[r²SCAN+rVV10] AgPb(BF4)F2 (space group P1): Ag 4d electron count per atom (filled states) = 9.9, band center ε_4d − E_VBM of occupied Ag states = -1.05 eV, Pb 6s electron count per atom (filled states) = 1.9, band center ε_6s − E_VBM of occupied Pb states = -5.44 eV, Pb 6p electron count per atom (filled states) = 0.6, band center ε_6p − E_VBM of occupied Pb states = -4.37 eV
[r2SCAN] AlCu4Mn (space group Cmmm): total magnetic moment per atom = 0.6 Bohr magnetons per atom
[r2SCAN] Mo5P4 (space group I4/m): imaginary dielectric function ε2 (interband only) at 3 eV = 21, imaginary dielectric function ε2 (interband only) at 5 eV = 14
[r2SCAN] MoNbTa (space group Fmm2): real dielectric function ε1(633 nm) = -3.5, imaginary part of the dielectric function at 633 nm = 23
[r2SCAN] IrMnMoGe (space group F-43m): molybdenum site moment = -0.98 Bohr magnetons, manganese site moment = 3.21 Bohr magnetons, iridium site moment = 0.04 Bohr magnetons
[r²SCAN+rVV10] Tl3NpSb3Se8 (space group R-3m): distance between the nearest neptunium and selenium atoms = 2.84 Å, distance between the nearest antimony and selenium atoms = 2.88 Å, distance between the nearest thallium and selenium atoms = 3.23 Å
[r²SCAN+U] MoS3O9 (space group Cc): Mo 4d electron count per atom (filled states) = 3.7, band center ε_4d − E_VBM of occupied Mo states = -3.71 eV, S 3p electron count per atom (filled states) = 1.8, band center ε_3p − E_VBM of occupied S states = -5.85 eV, O 2p electron count per atom (filled states) = 4.7, band center ε_2p − E_VBM of occupied O states = -3.74 eV
[r2SCAN] CuZrB (space group Cmcm): Zr 4d electron count per atom (filled states) = 3.1, zirconium 4d band centre (filled states only, Fermi level at zero) = -2.63 eV, Cu 3d electron count per atom (filled states) = 9.7, copper 3d band centre (filled states only, Fermi level at zero) = -3.28 eV, B 2p electron count per atom (filled states) = 2.6, boron 2p band centre (filled states only, Fermi level at zero) = -3.63 eV
[HSE06] RhCo2Rb2S4 (space group Fmmm): calculated band gap = 1.6 eV
[r2SCAN] GeNbS2 (space group P6_3/mmc): average Bader volume of Ge = 23.7 Å³, average Bader volume of Nb = 12.8 Å³, average Bader volume of S = 20.9 Å³
[r2SCAN] PuCaO2I (space group P2_1/m): formation enthalpy = -2.9 eV per atom
[HSE06] MnCaSrS3 (space group Pnma): calculated band gap = 2.9 eV